Simulation summary

DFT-HSE06 run on NbW2Mo4(110) surface [I4mm, #107], film thickness 11.1 Å finished: work function = 4.57 eV
DFT-HSE06 run on WSi7GeC7 [Cm, #8], intermediate defect pair finished: density of states within about 0.4 eV of the Fermi level = 0.149 states/eV per atom
DFT-r2SCAN run on AgBC4N4 [P-43m], Se substituting for N, 1 in 16 finished: substitution energy = 2.87 eV
OFR2 run on TaV2Ga [P4/mmm, #123] (remark: doubtful: it includes the strain energy of another functional's geometry) finished: formation energy = -0.17 eV/atom
DFT-HSE06 run on Pb6Te3Se2S [Pmm2, #25] (remark: doubtful: the cell and its end members may not have kept one structure) finished: energy of mixing from Pb2TeSe and Pb2TeS in the Pmmm structure = 2.402 meV/atom
PBEsol+DMFT run on LaNiSb(11-20) surface [P63/mmc, #194], film thickness 6.5 Å finished: calculated band gap = 0.00 eV
DFT-PBEsol run on Sc6C2Bi3(101) surface [I4/mmm, #139], film thickness 13.0 Å finished: work function = 3.31 eV
r²SCAN+SOC run on YbOs2 [P63/mmc], Sr substituting for Yb, 1 in 12 finished: density of states within about 0.4 eV of the Fermi level = 2.982 states/eV per atom
SCAN+rVV10 run on La3Pt2In3 [P-62m, #189] finished: density of states within about 0.4 eV of the Fermi level = 0.586 states/eV per atom
DFT-HSE06 run on TaMo3Se6Te2 [P1], neutral Se vacancy (site 5 of 6), 24-atom cell, from the pure elements (remark: doubtful: it includes the strain energy of another functional's geometry) finished: formation energy = 2.59 eV
MS-PBEl run on Sc2PtPd(110) surface [Fm-3m, #225], film thickness 9.2 Å finished: work function = 3.52 eV
DFT-HSE06 run on Rh4NiSi2 [R-3m, #166], As on the Si site (AsSi), 1 out of 8 (remark: doubtful: it includes the strain energy of another functional's geometry) finished: substitution energy = 0.69 eV